Computed values

| formula | symmetry | case | method | remark | result | observed |
|---|---|---|---|---|---|---|
| HfO2 | P42/nmc | - | DFT-PBE | - | single-crystal elastic constant C11 355.6 GPa; single-crystal elastic constant C12 229.7 GPa; single-crystal elastic constant C13 51.07 GPa; single-crystal elastic constant C33 260.3 GPa; single-crystal elastic constant C44 -2.86 GPa | - |
| CsCdAs3O6 | R3 | - | DFT-PBEsol | - | static εr 8.7 | - |
| VMo2TaC4 | R3m | -3% biaxial strain in the (10-10) plane | DFT-PBE | - | cell parameter along the c axis 29.04 Å; density ρ 9.852 g/cm^3; ⟨dNN⟩ 2.118 Å; minimum first-shell distance around C 2.055 Å; longest center-to-vertex distance in the C coordination polyhedron 2.231 Å; εzz (z normal to the (10-10) plane) 2.441 % | - |
| β-Sn3N4 | - | +1.5% uniaxial strain along [0001] | SevenNet-l3i5+D3(BJ) (machine-learned potential) | - | strain-induced change in total energy 2.271 meV/atom; σ (uniaxial, tension positive) 2.813 GPa | - |
| Ba2ZrTiS6 | P-3m1 | - | DFT-PBEsol | - | average volume per atom 23.4 Å³ per atom | - |
| SnP | I4mm | -1% biaxial strain in the (001) plane | DFT-PBE | - | minimum optical phonon frequency ω_min at the Γ point (imaginary modes negative) 205.3 1/cm | - |
| CoNiGeSi | P21 | +3% biaxial strain in the (010) plane, other dimensions held | DFT-PBE | - | electronic density of states near the Fermi level (within about 0.2 eV) 0.490 states/eV per atom | - |
| PbBiGaTe4 | I-4m2 | - | DFT-PBEsol | doubtful | electronic density of states near the Fermi level (within about 0.2 eV) 0.376 states/eV per atom | - |
| NaYZr2O6 | Amm2 | - | MACE-MPA-0 (machine-learned potential) | - | formation energy -3.19 eV per atom | - |
| NiAs-type CrSb | - | at 15 GPa | DFT-PBEsol | - | minimum optical phonon frequency ω_min at the Γ point (imaginary modes negative) 174.4 1/cm | - |
| Cu2ScGaO4 | P-3m1 | - | DFT (LDA) | - | average volume per atom 11.5 Å³ per atom | - |
| Ni | - | +2.4% biaxial strain in the (111) plane, other dimensions held | DFT-PBE | - | electronic density of states near the Fermi level (within about 0.2 eV) 1.780 states/eV per atom; mean Fermi velocity ⟨vF⟩ 2.646 10⁵ m/s; spin polarization P close to the Fermi level -79.77 %; largest atomic spin magnetic moment 0.638 μ_B; strain-induced change in total energy 17.00 meV/atom; average in-plane stress (tensile positive) 9.924 GPa | unstrained Ni (fcc, Fm-3m): ordered moment = 0.6 μB (for Ni, 0 K, neutron diffraction) |